Computed values

With PBEsol on r2SCAN+rVV10 geometries, we obtain for an unsupported 6-cation-layer (001) slab cleaved from ferroelectric o-HfO$_{2}$ (Pca21) (in-plane lattice biaxially strained by +3%, c is the polar axis, negative face decorated with H⁺ and positive face with OH⁻, each at 1 per 28 Å²) (remark: not checked against measurements) a surface formation energy (mean of both faces, relative to the equally strained crystal and free H2O at 0 K) of 1.22 J/m^2, an energy relative to the bulk monoclinic (P21/c) phase without strain and free H2O at 0 K of 492.3 meV per cation and a ΔE$_{bulk}$ of the parent crystal at the same strain vs. the strain-free m-phase (P21/c) of 139.6 meV per cation.

With r2SCAN on r2SCAN+rVV10 geometries, we obtain for a free-standing (001) film of 6 cation layers cut from polar orthorhombic (Pca21) ZrO2 (polar axis c, with 3 H2O taken up on each face and 1 × (H⁺ taken off on the positive face and H⁺ added on the negative face) per 27 Å² cell) (remark: not checked against measurements) a surface formation energy (mean of both faces, relative to the crystal and free H2O at 0 K) of -0.55 J/m^2, an excess energy over the bulk monoclinic (P21/c) polymorph and free H$_{2}$O molecules at 0 K of -103.0 meV per cation and an energy of the parent bulk crystal relative to the bulk monoclinic (P21/c) phase of 50.0 meV per cation.

With r2SCAN+rVV10, we obtain for a freestanding (112)-oriented tetragonal Hf$_{0.5}$Zr$_{0.5}$O$_{2}$ (P42/nmc) thin film with a thickness of 8 cation layers (orientation given in the axes of a 3.6 × 3.6 × 5.2 Å cell, Hf planes alternating with Zr planes, 3 H$_{2}$O per surface, in-plane cell area 37 Å²) (remark: this method missed its lab check; it may have no barrier to the lower form; only metastable) a surface formation energy (mean of both faces, relative to the crystal and free H2O at 0 K) of -0.24 J/m^2.